| Compound | Case | Method | Remark | Initial-state oxygen 1s core-electron binding energy minus its mean value in the film without defects [eV] | O 1s binding energy shift without final-state effects, relative to the same atom in the absence of the defect [eV] |
|---|---|---|---|---|---|
| amorphous InGaZnO4 (cooled at 3 K/ps) | O atom (bonded to 1 In and 2 Ga; 3.23 Å from the defect) at an O vacancy (charge +2; the missing O was bonded to 3 In; nearest metals In at 1.9 Å, In at 2.3 Å, In at 2.3 Å, Ga at 3.0 Å and Ga at 3.5 Å) | r2SCAN | not checked against measurements; a learned potential made the glass; without the cell's charged background, about 0.2 eV higher per unit of positive charge; with the core hole its sign may differ | -0.23 | 0.34 |